intermetallic FeNi6Cu in P4/mmm, no. 123 by r2SCAN → EFG Vzz (Fe) -0.39 ×10²¹ V/m², EFG asymmetry parameter η at the Fe site 0.00, EFG Vzz (Cu) 0.29 ×10²¹ V/m², EFG asymmetry parameter η at the Cu site 0.00, magnitude of the Cu quadrupole coupling constant 1.54 MHz, Cu NQR frequency ν_NQR (highest line) 0.769 MHz
Ba3SrO4 (barium strontium oxide) in Cmmm, no. 65 by r2SCAN → elastic modulus c44 38.0 GPa, elastic modulus c55 45.7 GPa, elastic modulus c66 38.5 GPa